First-principles data

r²SCAN+SOC predicts that Cs2AgRhF6 (Fm-3m) has a conduction-band effective mass of 0.88 m₀.
MVS gives CdHg5Te6 (P31m) a conduction-band effective mass of 0.10 m₀.
r2SCAN meta-GGA predicts that Zn3Cd3SnGe5As12 (P1) (remark: doubtful: the gap is so narrow that the bands may be inverted) has a conduction-band effective mass of 0.02 m₀.
r²SCAN+D3(BJ) predicts that Sb6SSe3Te5 (Cm) (remark: doubtful: the gap is so narrow that the bands may be inverted) has a conduction-band effective mass of 0.18 m₀.
PBEsol+U predicts that AcZnPO (P4/nmm) has a conduction-band effective mass of 0.24 m₀.
DFT-LDA gives Sr2AgSbO6 (I4/m) a conduction-band effective mass of 1.08 m₀.
HSE06 hybrid DFT predicts that BeCu2I4 (I-42m) has a conduction-band effective mass of 0.25 m₀.
DFT-LDA predicts that Cu2ZnSiS3Te (Cm) has a conduction-band effective mass of 0.19 m₀.
r²SCAN+D3(BJ)+SOC predicts that Cs2CuAuCl2Br4 (I4/mmm) has a conduction-band effective mass of 0.28 m₀.
r²SCAN+D3(BJ)-ATM predicts that Ca2HgBr6 (C2/m) has a conduction-band effective mass of 0.46 m₀.
r2SCAN meta-GGA predicts that Pb2AuI7 (P-1) (remark: doubtful) has a conduction-band effective mass of 0.78 m₀.
DFT (PBEsol) predicts that Ca4PBr5 (C2/m) has a conduction-band effective mass of 0.52 m₀.
r2SCAN meta-GGA predicts that InGa4As5 (Cm) has a conduction-band effective mass of 0.04 m₀.
PBEsol+D3 gives an atomically thin sheet of Ga2TeSe (Pnma) (1 layer) a conduction-band effective mass of 0.17 m₀.
r²SCAN+D4 gives In3Ga3Se4Te2 (Cm) a conduction-band effective mass of 0.14 m₀.
OFR2 predicts that Mg2CdHgSe4 (Cm) has a conduction-band effective mass of 0.13 m₀.
DFT (PBEsol) predicts that ScBi3S6 (P2_1/m) has a conduction-band effective mass of 0.40 m₀.
GAM predicts that CdZn2Te3 (Cmc2_1) has a conduction-band effective mass of 0.09 m₀.
mBJ gives MgAg2GeSe4 (C2) a conduction-band effective mass of 0.23 m₀.
DFT (PBEsol) predicts that Rb3RhF6 (P-3m1) (remark: doubtful) has a conduction-band effective mass of 4.30 m₀.
r2SCAN meta-GGA predicts that SnPb5SeS5 (Pm) has a conduction-band effective mass of 0.18 m₀.
MVS predicts that Sn2Ge2S3Se5 (Pm) has a conduction-band effective mass of 0.49 m₀.
DFT (PBEsol) predicts that Li2CdSiTe2Se2 (C2) has a conduction-band effective mass of 0.17 m₀.
HSEsol predicts that MgCu2Se2 (R-3m) has a conduction-band effective mass of 0.11 m₀.
rVV10 predicts that Hf4Se7S (Pm) (remark: doubtful) has a conduction-band effective mass of 0.43 m₀.
DFT (PBEsol) gives LiAl4InS4Se4 (P-42m) a conduction-band effective mass of 0.25 m₀.
HSEsol predicts that a sheet of In2Si2Te5S has a conduction-band effective mass of 0.36 m₀.
r2SCAN meta-GGA predicts that Cs2AgCuO4 (Amm2) (remark: doubtful) has a conduction-band effective mass of 2.16 m₀.
r²SCAN+D3(BJ) gives In2Ga2TeS5 (Cm) a conduction-band effective mass of 0.23 m₀.
HSE12+SOC gives a sheet of BaSbSe2F (P21/c) (1 layer) a conduction-band effective mass of 0.26 m₀.
r2SCAN meta-GGA predicts that KLi2AsBr6 (R-3) (remark: doubtful) has a conduction-band effective mass of 0.98 m₀.
mTASK gives Ce2SO3 (Pn-3m) (remark: doubtful) a conduction-band effective mass of 3.60 m₀.